Calculated properties

Formula & Case & Theory & Remark & Initial-state Zn 1s binding-energy shift (relative to its element's mean in the defect-free film) [eV] & Initial-state Zn 1s binding-energy shift (relative to the same atom without the defect) [eV] \\
\hline
low-density a-InGaZnO4 (ρ = 5.53 g/cm³) & Zn atom (bonded to 5 O and 1 H; to 5 O without the defect; 2.04 Å from the defect) at interstitial H (charge -1; as H on metal; nearest metals Zn at 1.6 Å, Zn at 2.0 Å, Zn at 2.6 Å, Ga at 3.1 Å and Ga at 3.2 Å) & r²SCAN & not checked against measurements; a learned potential made the glass; usually not the lowest form at this charge; without the cell's charged background, about 0.2 eV higher per unit of positive charge; with the core hole its sign may differ & -0.78 & -0.23 \\